Computed values

rhombohedral Sc8Ge3BiTe4 (No. 166) was studied in r2SCAN, where its N_5p(EF) of Te in states/(eV·Te atom) equals 0.043.
Within r2SCAN, monoclinic Ni3Rh3Ir2 (No. 12) is found to have a plasma energy of 4.77 eV, an rms Fermi velocity ⟨v_F²⟩^(1/2) of 3.04 ×10⁵ m/s, a ρ·λ of 7.38 ×10⁻¹⁶ Ω m², a smallest intraband plasma frequency of 4.36 eV, a ħω_p (max) of 5.39 eV and a product of bulk resistivity and mean free path (ρ0λ) along the optimal axis of 6.15 ×10⁻¹⁶ Ω m².
monoclinic LiSrPuO5 (No. 15) was studied in r2SCAN, where its formation energy relative to the convex hull equals 22 meV/atom, its atomisation energy per atom equals 5.27 eV atom⁻¹, its crystal density equals 5.85 g/cc and its formation energy with SOC equals -2.744 eV atom⁻¹.
tetragonal Mn3Si5 (No. 118) was studied in HSE06, where its calculated E_gap equals 0.00 eV.
orthorhombic Tl5AsSe4Br2 (No. 38) was studied in r2SCAN+rVV10, where its Se 4p orbital occupancy per atom equals 4.4, its occupied Se 4p band center relative to the valence band maximum equals -2.19 eV, its Br 4p orbital occupancy per atom equals 5.4 and its occupied Br 4p band center relative to the valence band maximum equals -2.26 eV.
Within HSE06, orthorhombic Lu(SH)S (No. 36) is found to have a calculated smallest direct band-gap energy Eg,dir of 3.57 eV and a calculated band gap with SOC of 3.01 eV.
Within GW (G0W0@r2SCAN), tetragonal Mg7NiO8 (No. 123) is found to have a calculated band gap with SOC of 5.00 eV, a Z(VBM) of 0.69 and a Z(CBM) of 0.67.
Within r2SCAN + spin-orbit coupling, triclinic C13H20BNO2 (No. 2) is found to have a valence-band spin splitting of 0.00 meV, a k-linear spin-splitting coefficient of the valence band of 0.00 eV Å, a conduction-electron spin splitting of 0.00 meV and a k-linear conduction-band spin-splitting coefficient of 0.00 eV Å.